RPBE predicts that GB diffusion of Ga in the Σ5 (310)[001] symmetric tilt GB of fcc Rh (remark: the same calculation in r2SCAN missed its lab check) has a ΔE_seg (reference: most stable solute site in bulk Rh, negative = segregation favored) of -0.28 eV.